MACE-MPA-0 (machine-learned potential) gives sodium copper niobium oxide (Na₂CuNbO₄) (P6̄m2) (remark: without LO-TO splitting) a highest optical phonon frequency at Γ of 765 cm⁻¹.

MACE-MPA-0 (machine-learned potential) gives Al₂SrB₂Se₇ (R32) (remark: without LO-TO splitting) a highest optical phonon frequency at Γ of 690 cm⁻¹.

DFT (PBE) predicts that MoSiC₂ (P3m1) (+2.4% biaxial strain in the (0001) plane, other dimensions held) (remark: without LO-TO splitting) has a highest optical phonon frequency at Γ of 710 cm⁻¹.

SevenNet-0 (machine-learned potential) gives PtCoAl₂ intermetallic (P4/mmm) (remark: without LO-TO splitting) a highest optical phonon frequency at Γ of 347 cm⁻¹.